With r2SCAN+rVV10, we obtain for CrZr2AsSe4 (P3m1) an E_f of -1.27 eV/atom. Calculations on CaIn2TiO6 (Pnma) with DFT-r2SCAN yield an E_f of -2.54 eV/atom. Calculations on MnGeO2(BO3) (P21/c) with r2SCAN+U yield an E_f of -2.08 eV/atom. With DFT-PBEsol, we obtain for V4Mo7ReN16 (Pmm2) an E_f of -0.69 eV/atom. With DFT-r2SCAN, we obtain for ordered Ga0.2Al0.8N (P3m1) an E_f of -1.43 eV/atom. Calculations on Sc3RhO6 (R3) with r2SCAN+rVV10 yield an E_f of -3.13 eV/atom. Calculations on Ti2Ni4P3 (Pnma) with r2SCAN+rVV10 yield an E_f of -0.94 eV/atom. Calculations on Ba2ZnMoO6 (Pmc21) with DFT-r2SCAN yield an E_f of -2.40 eV/atom. Calculations on Ni2FeCrO5 (C2/m) with r2SCAN+U yield an E_f of -1.65 eV/atom. Calculations on Y2BiSe (P63/mmc) with DFT-r2SCAN yield an E_f of -1.54 eV/atom. Calculations on GaSiSb (Pm) with r2SCAN+rVV10 yield an E_f of -0.09 eV/atom. Calculations on In2SnO2 (I4/mmm) with r2SCAN+rVV10 yield an E_f of -0.94 eV/atom. With DFT-r2SCAN, we obtain for CaRu2Si (Pnma) an E_f of -0.23 eV/atom. Calculations on SrMn(CO3)2 (P21) with r2SCAN+U yield an E_f of -2.19 eV/atom. With DFT-r2SCAN, we obtain for Mg2TaO4 (P2) (spin polarisation off) an E_f of -2.90 eV/atom. Calculations on anatase IrO2 with DFT-r2SCAN yield an E_f of -0.63 eV/atom. In experiments on IrO2 (P42/mnm), the formation enthalpy is -241.5 kJ/mol (298 K). Calculations on Ca2La3Ge5 (Pnma) with DFT-r2SCAN yield an E_f of -0.84 eV/atom. With r2SCAN+rVV10, we obtain for CoGaHfS5 (P-1) an E_f of -0.95 eV/atom. With r2SCAN+rVV10, we obtain for Li5AgHg3Sb4 (P-42m) an E_f of -0.37 eV/atom. Calculations on Ba2NiAlN3 (P-1) with DFT-r2SCAN yield an E_f of -0.85 eV/atom. With r2SCAN+U, we obtain for Al2RuVO6 (C2) an E_f of -2.58 eV/atom. With DFT-r2SCAN, we obtain for ordered Sr0.6Ca0.4O (P-3m1) an E_f of -3.05 eV/atom. With DFT-r2SCAN, we obtain for La2YCuO5 (P21/m) an E_f of -3.10 eV/atom. With DFT-r2SCAN, we obtain for Sr5VSb4 (C2) an E_f of -1.08 eV/atom. With DFT-r2SCAN, we obtain for OsTe2 (Pa-3) an E_f of -0.13 eV/atom. With r2SCAN+rVV10, we obtain for Cu3InO3 (P-1) an E_f of -0.93 eV/atom. With r2SCAN+rVV10, we obtain for Y4As2Se3 (Cmcm) an E_f of -1.98 eV/atom. Calculations on Ti3Pt5 (Amm2) with DFT-r2SCAN yield an E_f of -0.93 eV/atom. Calculations on MoS (Pm) with r2SCAN+rVV10 yield an E_f of -0.70 eV/atom. Calculations on La2NiSnS6 (C2/m) with r2SCAN+rVV10 yield an E_f of -1.42 eV/atom. Calculations on HfI2Br (C2/m) with DFT-r2SCAN yield an E_f of -1.12 eV/atom. With DFT-r2SCAN, we obtain for Mn22GaB6 (Fm-3m) an E_f of -0.18 eV/atom.